Simulation summary

| compound | system | method | remark | result |
|---|---|---|---|---|
| amorphous Al$_{2}$O$_{3}$ with 7.2 OH/nm² | reaction O-H* + MoO2Br2 → O-MoO2Br* + HBr, 1.11 nm² periodic slab model | rev-vdW-DF2//r2SCAN+rVV10 | r2SCAN+rVV10 missed its lab check on barriers; one patch of a glass that a learned potential made; other bonds change too; the slab has a lower form | apparent barrier (transition state vs. separated reactants) -0.76 eV |
| bare (100) face of TiN | reaction MoCp2H2 → MoH2(C5H5)* + C5H5* (MoCp2H2 = bis(cyclopentadienyl)dihydridomolybdenum), 1.16 nm² periodic slab model | optB88-vdW//r2SCAN+rVV10 | r2SCAN+rVV10 missed its lab check on barriers; a higher saddle may lie on the way; crowded by its periodic images | apparent barrier (transition state vs. separated reactants) -1.95 eV |
| amorphous SiO$_{2}$ with 4.1 OH/nm² | reaction O-[C3H9Si]* + TaCl5 → O-TaCl4* + [C3H9Si]Cl at a full inhibitor layer of (dimethylamino)trimethylsilane (bound by SiMe3(NMe2) + H* → SiC3H9* + C2H7N; 2.8 per nm²), less one molecule per cell,, 1.45 nm² periodic slab model | optB88-vdW//r2SCAN+rVV10 | not checked against measurements; one patch of a glass that a learned potential made; the slab has a lower form | apparent barrier (transition state vs. separated reactants) 0.74 eV; activation barrier from the adsorbed state 1.66 eV; E(adsorbed products) − E(separated reactants) -0.31 eV; reaction energy between isolated reactants and isolated products -0.28 eV |
| amorphous SiO2 with one OH group to six Si (modelled as Si36O75H6) | reaction Si-OH + H2O → Si-OH + H2O of one molecule with one Si-OH bond, mean over 3 typical bonds | r2SCAN+rVV10 | barely checked against measurements; the glass is a bond-switching model; probably about 0.2 eV too low, to judge by coupled cluster on molecules | transition-state energy relative to the gas-phase molecule and pristine glass 0.88 eV |
| hydroxylated monoclinic ZrO$_{2}$ ($\bar{1}$11) surface with a bridging OH density of 4.5 nm⁻² | reaction Zr(NMe2)4 → Zr(NMe2)3* + NMe2* (Zr(NMe2)4 = tetrakis(dimethylamido)zirconium) at a full inhibitor layer of bis(dimethylamino)dimethylsilane (bound by SiMe2(NMe2)2 + H* → SiC4H12N* + C2H7N; 2.3 per nm²), 1.33 nm² periodic slab model | ωB97M-V//r2SCAN+rVV10 | not checked against measurements; from a constrained structure, not a true saddle; the reference layer relaxed to a lower form | apparent barrier (transition state vs. separated reactants) 4.52 eV; activation barrier from the adsorbed state 5.21 eV; change in transition-state energy due to the inhibitor (inhibited − uninhibited, most favorable site on each) 6.41 eV |
| Ru (0001), bare | reaction Hf(OiPr)4 → C12H27HfO4* + H* (by C-H scission; Hf(OiPr)4 = tetraisopropoxohafnium) at a full inhibitor layer of butanethiol (bound by BuSH → C4H9S* + ½ H2; 5.7 per nm²), 1.57 nm² periodic slab model | optB88-vdW//r2SCAN+rVV10 | not checked against measurements; from a constrained structure, not a true saddle; the inhibitors move aside, over an unknown barrier | apparent barrier (transition state vs. separated reactants) 2.93 eV; activation barrier from the adsorbed state 4.05 eV; change in transition-state energy due to the inhibitor (inhibited − uninhibited, most favorable site on each) 5.06 eV |
| Si$_{2}$N$_{2}$O (amorphous) | reaction Si-O + H2O → Si-OH + H-O of one molecule with one Si-O bond, attack on Si bonded to 3 O and 1 N, cleaving one 1.63 Å bond to O that bridges 2 Si at 120°, site chosen for low TS energy | rev-vdW-DF2 on r2SCAN+rVV10 geometries | barely checked against measurements; a learned potential made the glass; probably about 0.2 eV too low, to judge by coupled cluster on molecules; the attacked bond doesn't fully break | transition-state energy relative to the gas-phase molecule and pristine glass -0.05 eV; activation energy E$_{a}$ from the lowest-energy pre-reaction state at the bond 0.55 eV |
| non-crystalline Si$_{3}$N$_{4}$ with 4.3 surface NH$_{2}$ and 4.3 surface NH per square nanometer | reaction N-H* + Ru(EtCp)2 → N-Ru(EtCp)* + EtCpH (Ru(EtCp)2 = bis(ethylcyclopentadienyl)ruthenium) at a full inhibitor layer of methanesulfonic acid (bound by MeSO3H + NH2* → CH3SO3* + NH3; 3.4 per nm²), 1.16 nm² periodic slab model | HSE06-D3(BJ)//r2SCAN+rVV10 | not checked against measurements; a higher saddle may lie on the way; its edge-sharing tetrahedra may be unusually reactive; one patch of a glass that a learned potential made; the slab has a lower form | apparent barrier (transition state vs. separated reactants) 3.73 eV; activation barrier from the adsorbed state 4.57 eV; change in transition-state energy due to the inhibitor (inhibited − uninhibited, most favorable site on each) 2.05 eV |
| bare Mo(110) | reaction Hf(NMe2)4 → C8H23HfN4* + H* (by C-H scission; Hf(NMe2)4 = tetrakis(dimethylamido)hafnium) at a full inhibitor layer of trimethoxy(propyl)silane (bound by Si(nPr)(OMe)3 → SiC5H13O2* + CH2O* + ½ H2; 2.0 per nm²), less one molecule per cell,, 1.54 nm² cell | r2SCAN+rVV10 | not checked against measurements | apparent barrier (transition state vs. separated reactants) -0.63 eV; activation barrier from the adsorbed state 0.31 eV; change in transition-state energy due to the inhibitor (inhibited − uninhibited, most favorable site on each) 2.61 eV; E(adsorbed products) − E(separated reactants) -1.75 eV |
| wurtzite CoO(0001) with 5.7 bridging OH per nm² (a model of native cobalt oxide) | reaction MoCl5 → MoCl4* + Cl* at a full inhibitor layer of acetylacetone (enol) (bound by Hacac + OH* → C5H7O2* + H2O; 2.8 per nm²), less one molecule per cell,, 1.40 nm² periodic slab model | rev-vdW-DF2//r2SCAN+rVV10 | not checked against measurements; this method nearly closes the oxide's gap | apparent barrier (transition state vs. separated reactants) -3.15 eV; change in transition-state energy due to the inhibitor (inhibited − uninhibited, most favorable site on each) 0.58 eV |
| W (110), bare | reaction Zr(NMe2)4 → Zr(NMe2)3* + NMe2* (Zr(NMe2)4 = tetrakis(dimethylamido)zirconium) at a full inhibitor layer of butanethiol (bound by BuSH → C4H9* + S* + ½ H2; 2.7 per nm²), 1.48 nm² periodic slab model | rev-vdW-DF2//r2SCAN+rVV10 | not checked against measurements; from a constrained structure, not a true saddle; the inhibitors move aside, over an unknown barrier; the top may be a constrained point on the way into the layer | apparent barrier (transition state vs. separated reactants) 0.45 eV; activation barrier from the adsorbed state 0.96 eV; change in transition-state energy due to the inhibitor (inhibited − uninhibited, most favorable site on each) 3.61 eV |
| AlN(0001), with NH2 on three in four of the top Al atoms and NH3 on the rest, carrying the product of N-H* + Mo(NtBu)2(NMe2)2 → N-Mo(NtBu)2(NMe2)* + HNMe2 | reaction Mo(NtBu)2(NMe2)* + H2 → MoH(NtBu)2* + HNMe2, 1.00 nm² periodic slab model | HSE06-D3(BJ)//r2SCAN+rVV10 | not checked against measurements; the polar slab has an unscreened field; the precursor's own reaction is doubtful; the reference surface relaxed to a lower form | apparent barrier (transition state vs. separated reactants) 1.66 eV; E(adsorbed products) − E(separated reactants) 0.17 eV; reaction energy between isolated reactants and isolated products 0.60 eV; energy required to desorb the gaseous product 0.43 eV |
| Si(100) 2×1 with both atoms of every dimer bearing one Cl | etch step (*Ge)SiCl3 + Cl(g) → *Ge• + SiCl4(g) (Cl• breaking the last Si-Ge back bond, from the Si side; once the site has reacted with 2 Cl2; Ge in place of two of the site's Si neighbours), in-plane supercell area: 1.18 nm2 | HSE06-D3(BJ)//r2SCAN+rVV10 with a ωB97M-V cluster correction | r2SCAN+rVV10 missed its lab check on barriers; includes the strain of a crowded layer; semilocal DFT tends to lower or remove radicals' barriers; without the halogen atom's spin-orbit coupling | energy of the transition state relative to the isolated reactants 0.43 eV |
| amorphous HfO$_{2}$ with 6.7 OH/nm² | reaction [C6H13S]* + HfCp(NMe2)3 → NMe2* + [C6H13S]Hf(C5H5)(NMe2)2 (HfCp(NMe2)3 = (cyclopentadienyl)tris(dimethylamido)hafnium) at a full inhibitor layer of hexanethiol (bound by HexSH + OH* → C6H13S* + H2O; 4.2 per nm²), less one molecule per cell,, 1.19 nm² periodic slab model | HSE06-D3(BJ)//r2SCAN+rVV10 | not checked against measurements; from a constrained structure, not a true saddle; one patch of a glass that a learned potential made | apparent barrier (transition state vs. separated reactants) 0.77 eV; activation barrier from the adsorbed state 1.70 eV |
| organosilicate glass (SiCOH) with CH3/Si = 2/3 (Si$_{27}$C$_{18}$O$_{45}$H$_{54}$ model) | reaction Si-CH3 + NH3 → Si-NH2 + CH4 of one molecule with one Si-CH3 bond, at a typical Si–C linkage of 1.84 Å, target Si bonded to 3 O and 1 C, leaving C to 3 H and 1 Si, with Si–C–X angles of 109°, 111° and 113° | r2SCAN+rVV10 | barely checked against measurements; the glass is a bond-switching model; probably about 0.2 eV too low, to judge by coupled cluster on molecules | transition-state energy relative to the gas-phase molecule and pristine glass 2.25 eV; activation energy E$_{a}$ from the lowest-energy pre-reaction state at the bond 2.56 eV |
| amorphous hydrogenated silicon carbonitride (a-SiCN:H) containing 39 at.% hydrogen (Si$_{36}$N$_{22}$C$_{28}$H$_{54}$ model) | reaction Si-C + H2 → Si-H + H-C of one molecule with one Si-C bond, Si–C 1.89 Å, one bond taken as typical, target Si linked to 1 N and 3 C, outgoing C linked to 4 Si at 89°/104°/132° to the bond | rev-vdW-DF2 on r2SCAN+rVV10 geometries | barely checked against measurements; the glass is a bond-switching model; probably about 0.2 eV too low, to judge by coupled cluster on molecules | transition-state energy relative to the gas-phase molecule and pristine glass 3.16 eV; activation energy E$_{a}$ from the lowest-energy pre-reaction state at the bond 3.05 eV |
| amorphous TiO$_{2}$ with 4.1 OH/nm² | reaction O-[C4H12NSi]* + TiCl4 → O-TiCl3* + [C4H12NSi]Cl* at a full inhibitor layer of bis(dimethylamino)dimethylsilane (bound by SiMe2(NMe2)2 + H* → SiC4H12N* + C2H7N; 2.0 per nm²), 1.46 nm² periodic slab model | optB88-vdW//r2SCAN+rVV10 | not checked against measurements; one patch of a glass that a learned potential made | apparent barrier (transition state vs. separated reactants) 0.28 eV; activation barrier from the adsorbed state 1.02 eV; E(adsorbed products) − E(separated reactants) -0.55 eV |
| Co (0001), bare | reaction WCl5 → WCl4* + Cl*, 0.84 nm² periodic slab model | RPBE//r2SCAN+rVV10 | r2SCAN+rVV10 missed its lab check on barriers | apparent barrier (transition state vs. separated reactants) -1.46 eV |
| fluorosilicate glass (SiOF) with 7% F (modelled as Si36F8O68) | reaction Si-F + H2 → Si-H + HF of one molecule with one Si-F bond, at one 1.59 Å bond picked for a low transition state, with the attacked Si bonded to F at 1.59, O at 1.61, O at 1.61 and O at 1.61 Å, and the leaving F to 1 Si | r2SCAN+rVV10 | barely checked against measurements; the glass is a bond-switching model; probably about 0.2 eV too low, to judge by coupled cluster on molecules | transition-state energy relative to the gas-phase molecule and pristine glass 2.48 eV; activation energy E$_{a}$ from the lowest-energy pre-reaction state at the bond 2.59 eV |
| amorphous Ta$_{2}$O$_{5}$ with 4.7 OH/nm² | reaction [C2H5O]* + Ru(tmm)(CO)3 → [C2H5O]Ru(tmm)(CO)2* + CO (Ru(tmm)(CO)3 = tricarbonyl(trimethylenemethane)ruthenium) at a full inhibitor layer of ethanol (bound by EtOH + OH* → C2H5O* + H2O; 4.7 per nm²), 1.27 nm² periodic slab model | optB88-vdW//r2SCAN+rVV10 | not checked against measurements; from a constrained structure, not a true saddle; one patch of a glass that a learned potential made; the slab has a lower form; the true top may be higher | apparent barrier (transition state vs. separated reactants) 1.44 eV; activation barrier from the adsorbed state 2.11 eV |
| x = 1.5 composition of a-SiOₓ modeled by Si$_{44}$O$_{66}$ | reaction Si-O + HF → Si-F + H-O of one molecule with one Si-O bond, averaged over 3 representative bonds | r2SCAN+rVV10 | barely checked against measurements; the glass is a bond-switching model; probably about 0.2 eV too low, to judge by coupled cluster on molecules | transition-state energy relative to the gas-phase molecule and pristine glass 1.00 eV; activation energy E$_{a}$ from the lowest-energy pre-reaction state at the bond 1.51 eV |
| Cu$_{2}$O(100) with 5.6 bridging OH/nm² (model of native copper oxide) | reaction Ru(EtCp)2 → C14H17Ru* + H* (by C-H scission, and then H2O leaves to the gas; Ru(EtCp)2 = bis(ethylcyclopentadienyl)ruthenium) at a full inhibitor layer of (dimethylamino)trimethylsilane (bound by SiMe3(NMe2) + H* → SiC3H9* + C2H7N; 2.8 per nm²), 1.43 nm² periodic slab model | rev-vdW-DF2//r2SCAN+rVV10 | not checked against measurements; a higher saddle may lie on the way; a surface atom is drawn up, over an unknown barrier; an unconfirmed saddle | apparent barrier (transition state vs. separated reactants) 2.36 eV; activation barrier from the adsorbed state 2.99 eV; change in transition-state energy due to the inhibitor (inhibited − uninhibited, most favorable site on each) 1.66 eV |
| Cu (111), bare | reaction Hf(NMe2)4 → C8H23HfN4* + H* (by C-H scission; Hf(NMe2)4 = tetrakis(dimethylamido)hafnium) at a full inhibitor layer of pyridine (bound by pyridine → C5H4N* + ½ H2; 4.7 per nm²), 1.48 nm² periodic slab model | rev-vdW-DF2//r2SCAN+rVV10 | not checked against measurements; the inhibitors move aside, over an unknown barrier | apparent barrier (transition state vs. separated reactants) 2.19 eV; activation barrier from the adsorbed state 2.74 eV |
| organosilicate glass (SiCOH) with one methyl group to three Si (modelled as Si30C10O55H30) | reaction Si-O + HF → Si-F + H-O of one molecule with one Si-O bond, at one 1.63 Å bond picked for a low product, with the attacked Si bonded to 3 O and 1 C, and the leaving O to 2 Si at an angle of 151° to the bond | r2SCAN on r2SCAN+rVV10 geometries | barely checked against measurements; the glass is a bond-switching model; probably about 0.2 eV too low, to judge by coupled cluster on molecules | transition-state energy relative to the gas-phase molecule and pristine glass 0.81 eV; activation energy E$_{a}$ from the lowest-energy pre-reaction state at the bond 0.81 eV |